Computed values

Crystal	System	Method	Remark	Result
bare Ir(111)	O atom (in CO; bonded to C; one of 2 alike) of the adsorbed product of the step W(CO)5* → W(CO)4* + CO* (earlier: W(CO)6 dissociates at its bond to CO), coverage 0.98 per nm²	r²SCAN on r²SCAN+rVV10 geometries	the product may have lower forms	O Bader charge (ground state) -1.11 e; Bader charge on O in the core-hole state, including the charge of the hole -0.69 e; adsorbate Bader electron gain in the core-hole state (overstates charge transfer) 0.97
clean (0001) surface of ruthenium	O atom (bonded to C; one of 3 alike) of intact adsorbed W(CO)6, adsorbed at an areal density of 0.99/nm²	r²SCAN on r²SCAN+rVV10 geometries	at best metastable, as a reacted form is lower; a charge-transfer final state, so the main line may lie higher	Bader charge on O in the core-hole state, including the charge of the hole -0.72 e; adsorbate Bader electron gain in the core-hole state (overstates charge transfer) 0.88